| compound | symmetry | system | functional | remark | mean outward NN displacement Δr around the defect [Å] | largest atomic shift in the host crystal [Å] |
|---|---|---|---|---|---|---|
| magnesium copper oxide (MgCu2O4) | Imma | neutral V_Mg, 28-atom cell | r²SCAN | - | 0.053 | 0.211 |
| Hf5Cu3 | P4/mmm | neutral Cu vacancy (13-fold site), 32-atom cell | r²SCAN | - | -0.035 | 0.087 |
| indium gallium phosphide (InGa5P6) | Pm | neutral Ga_P (site 1 of 6), 24-atom cell | r²SCAN | - | 0.062 | 0.116 |
| ordered In0.75Ga0.25P0.75Sb0.25 | Amm2 | neutral P_Ga, 32-atom cell | r²SCAN | - | 0.027 | 0.168 |
| ordered In0.6Al0.4As | C2/m | neutral V_In (site 2 of 2), 30-atom cell | r²SCAN | - | 0.075 | 0.104 |
| Y2RuPt3Ga4 | P-4m2 | neutral Pt-on-Ga antisite (site 1 of 3), 30-atom cell | PBEsol | - | 0.127 | 0.157 |
| CuFeCl3Br | P1 | neutral V_Cl (site 3 of 3), 24-atom cell | PBEsol | - | 1.147 | 1.508 |
| V11Ir | C2/m | neutral V vacancy (site 2 of 5), 24-atom cell | r²SCAN | - | -0.035 | 0.145 |
| SbGaTe3 | P-1 | neutral Sb_Te (site 2 of 3), 30-atom cell | r2SCAN+D3(BJ) | - | -0.038 | 0.221 |
| MnFe2PtNi2 | Pmmm | neutral Ni-on-Mn antisite, 36-atom cell | r²SCAN | doubtful | -0.032 | 0.099 |
| tantalum tungsten molybdenum sulfide (TaW2MoS8) | Cm | neutral V_S (site 4 of 8), 24-atom cell | r2SCAN+D3(BJ) | - | -0.107 | 0.146 |
| UPS | P4/nmm | neutral U vacancy, 24-atom cell | PBEsol | - | -0.072 | 0.123 |